Simulation summary

Calculations on an O atom (bonded to 1 In, 1 Ga and 1 Zn; 3.03 Å from the defect) at an O vacancy (charge 0; the missing O was bonded to 2 In and 1 Zn; nearest metals In at 1.7 Å, In at 2.0 Å, Zn at 2.6 Å, Ga at 3.4 Å and Ga at 3.7 Å) in amorphous InGaZnO4 with HSE06 on r2SCAN geometries (remark: such values missed their lab check; a learned potential made the glass) yield an oxygen-17 quadrupolar coupling C_Q of 5.33 MHz.